Within PBEsol, the SrCdF4 (11-20) surface (space group R-3m) (film thickness 7.9 Å) is found to have a mean nearest-neighbor separation of 2.305 Å, a slab thickness between the outermost nuclei of 6.057 Å and a closest atom–atom distance of 2.251 Å.

the GaAlN2 (1 0 0) surface (space group Pmn2_1) (film thickness 7.9 Å) was studied in PBE, where its mean nearest-neighbor separation equals 1.868 Å, its slab thickness between the outermost nuclei equals 6.442 Å and its closest atom–atom distance equals 1.796 Å.

Within PBEsol, the Ti6GaAl5 (0 0 1) surface (space group C2/m) (film thickness 17.8 Å) is found to have a mean nearest-neighbor separation of 2.770 Å, a slab thickness between the outermost nuclei of 15.76 Å and a closest atom–atom distance of 2.749 Å.

Within PBEsol, the WP2 (0 1 0) surface (space group Cmc2_1) (film thickness 5.6 Å) is found to have a mean nearest-neighbor separation of 2.299 Å, a slab thickness between the outermost nuclei of 4.581 Å and a closest atom–atom distance of 2.219 Å.

The (111) surface of TeS3 (space group Im-3m) (4.8 Å film) was studied in PBE, where its mean nearest-neighbor separation equals 2.572 Å, its slab thickness between the outermost nuclei equals 3.400 Å and its closest atom–atom distance equals 2.494 Å.

Within r2SCAN, the (11-20) surface of wurtzite InAs (space group P63mc) (6.4 Å film) is found to have a mean nearest-neighbor separation of 2.627 Å, a slab thickness between the outermost nuclei of 4.773 Å and a closest atom–atom distance of 2.603 Å.

Within PBEsol, the Nb2WMo2 (1 0 0) surface (space group C2/m) (film thickness 13.0 Å) is found to have a mean nearest-neighbor separation of 2.657 Å, a slab thickness between the outermost nuclei of 11.41 Å and a closest atom–atom distance of 2.578 Å.

A 2D slab of TiSnS4 (space group P2/m) (1L) was studied in PBE+D3(BJ), where its mean nearest-neighbor separation equals 2.473 Å, its distance between the outermost atomic planes equals 2.923 Å, its unit cell dimension a equals 3.516 Å and its unit cell dimension b equals 6.216 Å.

the In2GaTe2Se (11-20) surface (space group P3m1) (film thickness 6.3 Å) was studied in r2SCAN, where its mean nearest-neighbor separation equals 2.762 Å, its slab thickness between the outermost nuclei equals 4.927 Å and its closest atom–atom distance equals 2.549 Å.

The (11-20) surface of CuPt-ordered AlGaAs2 (space group R3m) (12.2 Å film) was studied in PBE, where its mean nearest-neighbor separation equals 2.473 Å, its slab thickness between the outermost nuclei equals 10.67 Å and its closest atom–atom distance equals 2.449 Å.

the Sc3AlN4 (11-20) surface (space group R-3m) (film thickness 7.8 Å) was studied in PBEsol, where its mean nearest-neighbor separation equals 2.067 Å, its slab thickness between the outermost nuclei equals 6.188 Å and its closest atom–atom distance equals 1.943 Å.

Within PBE, the Zn3Si2GeN6 (10-10) surface (space group P31m) (film thickness 14.0 Å) is found to have a mean nearest-neighbor separation of 1.798 Å, a slab thickness between the outermost nuclei of 13.05 Å and a closest atom–atom distance of 1.641 Å.

the CoAgIr (1 0 0) surface (space group Imm2) (film thickness 5.4 Å) was studied in PBEsol, where its mean nearest-neighbor separation equals 2.463 Å, its slab thickness between the outermost nuclei equals 4.293 Å and its closest atom–atom distance equals 2.358 Å.

the hexagonal close-packed Y (10-10) surface (film thickness 18.7 Å) was studied in r2SCAN, where its mean nearest-neighbor separation equals 3.519 Å, its slab thickness between the outermost nuclei equals 16.80 Å and its closest atom–atom distance equals 3.449 Å.

A (010) film of TiSi (about 8 Å thick, with Zr for the outermost Ti) was studied in PBE, where its mean nearest-neighbor separation equals 2.648 Å, its distance between the outermost atomic planes equals 7.000 Å and its substituent–host nearest-neighbor distance in the film equals 2.663 Å.

Within PBE, the (010) surface of Pt2GeSi (space group P21/m) (7.4 Å film) is found to have a mean nearest-neighbor separation of 2.414 Å, a slab thickness between the outermost nuclei of 5.992 Å and a closest atom–atom distance of 2.367 Å.